First-principles data

compound  system  functional  remark  initial-state In 1s core-level binding energy shift relative to the In average in the defect-free film [eV]  initial-state In 1s core-level binding energy shift relative to the same atom in the defect-free structure [eV]
low-density amorphous InGaZnO$_4$ (5.24 g/cm³)  In atom (neighbours O at 2.08, 2.09, 2.16 and 2.16 Å; H at 1.87 Å; nearest metal Ga at 3.17 Å; 1.87 Å from the defect) at an O vacancy holding one H (charge +1; as H on metal; the missing O was bonded to 2 In and 1 Ga; nearest metals In at 2.0 Å, Ga at 2.0 Å, In at 2.1 Å, Ga at 3.0 Å and In at 3.5 Å)  r2SCAN  not checked against measurements; a learned potential made the glass; without the cell's charged background, about 0.2 eV higher per unit of positive charge; with the core hole its sign may differ  0.29  0.16
amorphous In-Ga-Zn oxide (In:Ga:Zn = 4:2:3)  In atom (bonded to 5 O; to 6 O without the defect; 2.38 Å from the defect) at an O vacancy holding two H (charge +2; as one H on metal and a hydroxyl; the missing O was bonded to 2 In and 2 Ga; nearest metals Ga at 1.8 Å, Ga at 2.2 Å, In at 2.4 Å, In at 2.5 Å and Zn at 3.5 Å)  r2SCAN  not checked against measurements; a learned potential made the glass; without the cell's charged background, about 0.2 eV higher per unit of positive charge; with the core hole its sign may differ  0.43  0.58